Ca2MoO4F (space group C2/m) by r2SCAN+U => bulk over shear modulus 1.63, longitudinal sound speed 6.55 km/s, transverse sound speed 3.80 km/s, mean sound speed 4.22 km/s, Debye temperature 550 K, minimum lattice thermal conductivity 1.5 W/(m K)